First-principles data

* Br<sub>4</sub>CsIn (Cmc2<sub>1</sub>, orthorhombic): r2SCAN+rVV10 net magnetic moment 0.0 μB/atom